Calculated properties

DFT-HSE06 run on trigonal Hf2N3Na in P-3m1, trigonal, +0.5% biaxial strain in the (0001) plane finished: lowest q = 0 optical phonon frequency ν_opt (minus sign if imaginary) = 69.36 cm-1
HSE06+D3(BJ) run on rhombohedral As2SSe2 in R-3m, rhombohedral, +3% biaxial strain in the (0001) plane, other dimensions held finished: calculated smallest direct gap = 0.656 eV, E(ε) − E(0) = 18.86 meV/atom, average in-plane stress (tensile positive) = 4.655 GPa
r2SCAN+rVV10 run on monoclinic AlB2N3 in Cm, monoclinic, -1% biaxial strain in the (001) plane finished: calculated band gap Eg = 3.3 eV
TASK run on Pb2Sb2STe4 in R3m finished: CBM effective mass = 0.38 m_e